Simulation summary

Formula	System	Method	Shortest Cu–O bond distance to the departing ligand in the reactant [angstrom]	Maximum Cu-O distance to the leaving ligand in the reactant [angstrom]	Total Wiberg-Mayer bond index to the leaving ligand	net Bader charge on the leaving group in the reactant [e]	Unrelaxed electronic dissociation energy [kJ mol⁻¹]
gas-phase reaction Cu(mmp)2 → Cu(mmp) + mmp	mmp: 1-methoxy-2-methyl-2-propoxo	PBE0-D3(BJ)	1.836	2.032	0.61	-0.60	374